DFT results

rhodium nickel silicide (RhNiSi₄) (space group No. 166) by PBEsol => compression modulus 170 GPa
AgAu₃GeSb₃ (space group No. 221) by PET-OMat-S (machine-learned potential) => compression modulus 76 GPa
Ag₂HgGeTe₃S (space group No. 1) by PET-OMAD-S (machine-learned potential) => compression modulus 39 GPa
Sc₃CoIn₂ intermetallic (space group No. 123) by MACE-MPA-0 (machine-learned potential) => compression modulus 75 GPa
MgLa2Zn (space group Fm-3m) by PET-MAD-S 1.6 (machine-learned potential) => compression modulus 35 GPa
ordered Sr₃Al₀.₅In₀.₅O (space group No. 225) by PBEsol => compression modulus 43 GPa
CdIn₂GeN₄ (space group No. 121) by MACE-MPA-0+D3(BJ) (machine-learned potential) => compression modulus 130 GPa
chalcopyrite CdSnAs₂ (space group No. 122) by rev-vdW-DF2 => compression modulus 47 GPa